With optB88-vdW//rev-vdW-DF2, we obtain for Cl ligand detachment on Al-terminated Al$_{3}$Ti(110) (Al(CH$_{3}$CH(CH$_{2}$)CH$_{3}$)Cl → Al(CH$_{3}$CH(CH$_{2}$)CH$_{3}$) + Cl, all species adsorbed) (remark: this method puts whole depositions too far uphill) a reaction energy relative to isolated adsorbed species, without coadsorbate interactions of 0.26 eV.
Calculations on freestanding monolayer h-BN with adsorbed O$_{3}$ (coverage 0.74 × 10¹⁴ cm⁻², molecular state) with r2SCAN+rVV10 yield a q$_{ads}$ (Bader, net) of -0.08 e and a vacuum level shift ΔE$_{vac}$ due to adsorption of 0.05 eV.
With ωB97M-V//ωB97X-D3(BJ), we obtain for the reactant complex of the gas-phase ligand exchange MoCl4 + SiH2I2 → MoCl3I + SiH2ClI (triplet) (remark: not checked against measurements) an enthalpy minus the summed enthalpies of the isolated reactants, all at 298 K of -19.4 kJ/mol.
Calculations on Au$_{i}$ migration in alpha-quartz silicon(IV) oxide [P3$_{2}$21] (path: the lowest for long-range travel along one line, charge -1) with HSE06 (remark: a rival form or path lies close; not checked against measurements) yield a migration volume ΔV$_{m}$ = ∂E$_{m}$/∂P of -4.6 Å3, a biaxial strain sensitivity of the activation energy for migration, (001) plane, tension positive of 29 meV/%, a lowest (signed) strain coefficient of the migration energy among orientations, under uniaxial tension along [100] of -4 meV/% and a maximum strain derivative of the migration barrier over orientations, uniaxial stress along [100] (tensile strain positive) of 24 meV/%.
Calculations on a Zn atom (neighbours O at 1.94, 1.94, 2.07 and 2.20 Å; nearest metal Ga at 3.12 Å; 2.19 Å from the defect) at an O vacancy (charge +1; the missing O was bonded to 3 Ga and 1 Zn; nearest metals Ga at 1.6 Å, Zn at 2.2 Å, Ga at 2.5 Å, Ga at 2.5 Å and Ga at 3.2 Å) in Ga-Zn-O in the amorphous phase (Ga:Zn at. ratio 5:1) with LAK on r2SCAN geometries (remark: not checked against measurements; a learned potential made the glass; the isotropic part lacks core polarization; this form is never the stable one in HSE06) yield a ⁶⁷Zn isotropic hf coupling of 2.8 MHz, a smallest-magnitude principal value of the ⁶⁷Zn hyperfine tensor of 0.7 MHz, a ⁶⁷Zn hyperfine coupling A$_{yy}$ (intermediate-magnitude principal value) of 2.1 MHz and a ⁶⁷Zn hyperfine principal value (largest in magnitude) of 5.6 MHz.
With HSE06, we obtain for Zr2PbC [P63/mmc] (r2SCAN structure) a Sharvin conductance per unit area through the (0001) plane of 0.270 ×10¹⁵ S/m², a Sharvin conductance per unit area through the (10$\bar{1}$0) plane of 0.620 ×10¹⁵ S/m², a Sharvin conductance per unit area through the (11$\bar{2}$0) plane of 0.618 ×10¹⁵ S/m² and a Sharvin conductance per unit area through the (10$\bar{1}$1) plane of 0.615 ×10¹⁵ S/m².
Calculations on an O vacancy near the interface of SiO$_{2}$-on-Si(001) (structure model 2) (1.4 Å into the amorphous SiO2 from interface 1, total charge 0, reaction: Si-Si + H2O → Si-OH + H-Si) with r2SCAN (remark: one path at one site in one model; not checked against measurements) yield a barrier height for the reverse reaction of 2.30 eV.
Calculations on a Hf vacancy defect in hafnon (hafnium(IV) silicate) (charge state -4) with r2SCAN (remark: such values missed their lab check) yield a ΔE$_{B}$(O 1s) relative to the perfect crystal (initial state, mean of 4 atoms 2.2 Å from the defect centre) of -2.45 eV and a ΔE$_{B}$(O 1s) relative to the perfect crystal (initial state, mean of 4 atoms 2.5 Å from the defect centre) of -2.20 eV.
Calculations on OH* dissociation to H* and O* on the Rh(211) surface with rev-vdW-DF2 yield a r(O···H) of the scissile bond in the transition structure of 1.46 Å, an imaginary frequency of the transition state (magnitude, rigid slab) of 1245 cm⁻¹, a Bader charge on the adsorbate in the transition state (net) of -0.62 e and a zero-point energy contribution to the forward activation barrier of -0.22 eV.
With HSE06 on r2SCAN geometries, we obtain for an O atom (neighbours Ga at 1.87 Å (which has 4 O), Zn at 1.97 Å (4 O), Zn at 2.02 Å (4 O), Zn at 2.05 Å (4 O); 3.07 Å from the defect) at an O vacancy holding one H (charge +1; as H on metal; the missing O was bonded to 4 Zn; nearest metals Zn at 1.8 Å, Zn at 2.0 Å, Zn at 2.5 Å, Zn at 3.0 Å and Ga at 3.0 Å) in Ga-Zn-O in the amorphous phase (Ga:Zn at. ratio 1:2) (remark: such values missed their lab check; a learned potential made the glass) a C_Q (e²qQ/h) of ¹⁷O of 2.06 MHz and a quadrupolar asymmetry parameter η$_{Q}$ of 0.25.
With ωB97X-D3(BJ), we obtain for gaseous LaCl2I⁺ (doublet, cation of: dichloroiodolanthanum) a ZPVE of 0.069 eV.
With B2GP-PLYP-D3(BJ)//ωB97X-D3(BJ), we obtain for the MnO⁺ + Cl + 2e⁻ channel in electron ionization of gaseous MnOCl (remark: not checked against measurements) an E$_{th}$ (thermochemical, 0 K) of 12.29 eV.
Calculations on the gas-phase reaction HCl + Si(NH2)3 → H + SiCl(NH2)3 (second reactant: a molecular model of a K centre, which is a threefold Si with an unpaired electron; surface modeled: silicon nitride) with ωB97X-D3(BJ) yield a d(Si–Cl) of the new bond in the second product of 2.07 Å, a Mayer bond index for the Si-Cl bond formed in the second product of 1.10 and a Si Hirshfeld charge (product 2) of 0.44 e.
With r2SCAN+rVV10//rev-vdW-DF2, we obtain for the reaction CH3C(O)2CHC(CH3)O* + O* → CH3C(O)2CHC(CH2)O* + OH* on Mo(110) (remark: not checked against measurements) a reaction energy relative to isolated adsorbed species, without coadsorbate interactions of 0.56 eV.
With r2SCAN+rVV10 with HSE06 band edges, we obtain for an As dopant on a Mo site in 2H-moly disulfide (remark: a charge may not be stable; this method missed its lab check) a q$_{min}$ (lowest stable charge state) of -2 e.
With B2GP-PLYP-D3(BJ)//ωB97X-D3(BJ), we obtain for the gas-phase dissociative electron attachment e⁻ + MnMe → Mn + CH3⁻ (remark: not checked against measurements; a ground state's spin is unsure) an E$_{th}$ (thermochemical, 0 K) of 1.27 eV.